DFT results

Compound; Case; Functional; N↑ − N↓ at 0.6 Å separation; N↑ − N↓ at 0.8 Å separation; N↑ − N↓ at 0.9 Å separation; N↑ − N↓ at 1 Å separation; N↑ − N↓ at 1.3 Å separation; N↑ − N↓ at 1.4 Å separation
an isolated pair of neutral He and Fe atoms; lowest electronic state found, spin-unrestricted; scalar-relativistic r2SCAN; 2; 2; 2; 2; 4; 4